Simulation summary

With r2SCAN on HSE06 geometries, we obtain for P on N's site next to interstitial Be in wurtzite GaN in P63mc (charge +1, spin 1/2, about Cs symmetry, nucleus: Ga with 4 N at 1.94 to 2.09 Å and 1 Be at 2.40 Å, 2.4 Å from the atom with the most spin, mean of 2 alike) (remark: this charge is never the stable one) a quadrupole coupling eQVzz/h of ⁶⁹Ga of 29.7 MHz and a net spin on the atom (in its Voronoi cell) of 0.046 electrons.